Simulation summary

We ran DFT (r2SCAN) on a near-interface N dangling bond with mixed back bonds (two Al, one Ga) for Si3N4 on polar-oriented Al0.25Ga0.75N (0.8 Å into the Al0.25Ga0.75N from interface 2, the N face, (000-1), of Al0.25Ga0.75N against Si3N4, total charge 0, reaction: N• + H2 → N-H + H) (remark: one path at one site in one model; not checked against measurements) and found that its reaction energy at infinite separation of reactants and products is -0.07 eV.
We ran r2SCAN+rVV10 on an unsaturated bond on a Si atom bonded to three other Si atoms, close to the interface of SiO2 on Si(001), model 3 (0.8 Å into the Si from interface 2, total charge 0, reaction: Si• + HCl → Si-Cl + H) (remark: one path at one site in one model; may include a change elsewhere in the stack; not checked against measurements) and found that its reaction energy at infinite separation of reactants and products is 0.94 eV.
When a Ga dangling bond (backed by two As and one O) near the interface of Al2O3 on Ga-terminated GaAs(001) (0.5 Å into the GaAs from interface 2, the lower cation-terminated (001) face of GaAs against Al2O3, total charge 0, reaction: Ga• + H2 → Ga-H + H) is calculated with HISS (remark: one path at one site in one model; not checked against measurements), the reaction energy at infinite separation of reactants and products is 1.19 eV.
We ran hybrid DFT (HSE06) on an unsaturated bond on a Ga atom bonded to three N atoms, close to the interface of SiO2 on the polar faces of GaN (0.7 Å into the GaN from interface 1, the Ga face, (0001), of GaN against SiO2, total charge 0, reaction: Ga• + H2 → Ga-H + H) (remark: one path at one site in one model; not checked against measurements) and found that its reaction energy at infinite separation of reactants and products is 1.19 eV.